First-principles data

rhombohedral Sr2Eu(PO4)2 [R-3m]
functional: r2SCAN+rVV10
remark: the magnetic order is undecided
largest atomic moment: 6.80 μB
magnetisation: 0.50 T
lead of parallel spins over the best other order: 0.0 meV per magnetic atom

orthorhombic Si2C5 [Pna2_1]
functional: DFT-r2SCAN
calculated band gap: 0.5 eV

tetragonal Be2H2Se [I-42d], temperature: 300, grain: 20
functional: Boltzmann equation in the hybrid HSE06
mean lattice thermal conductivity at 300 K by the Boltzmann equation in HSE06: 30.44 W/(m K)
lattice thermal conductivity in its worst direction at 300 K by the Boltzmann equation in HSE06: 29.86 W/(m K)
ratio of the best direction's lattice thermal conductivity to the worst's at 300 K by the Boltzmann equation in HSE06: 1.03
mean width of the phonons, as a share of their frequency, at 300 K by the Boltzmann equation in HSE06: 1.49 %
share of the lattice thermal conductivity that is tunnelling between modes at 300 K by the Boltzmann equation in HSE06: 0.73 %
mean lattice thermal conductivity in HSE06 at 300 K in grains of 20 nm: 5.1 W/(m K)

rhombohedral GeSe (germanium(II) selenide) [R-3m]
functional: r2SCAN+D4
shear modulus: 20 GPa
Young's modulus: 49 GPa

Nb3MoB8 [P6/mmm]
functional: DFT-r2SCAN
bulk modulus: 298 GPa

cubic HfNi2Zn [Fm-3m]
functional: DFT-r2SCAN
volume: 14 Å³/atom

tetragonal MgZnS2 [I-42d], temperature: 300
functional: DFT-HSE06
lattice thermal conductivity along c at 300 K by the Boltzmann equation in HSE06: 15.53 W/(m K)

Mo3O6F2 [P2/m], (10-1) surface
functional: DFT-r2SCAN
surface energy: 0.5 J/m2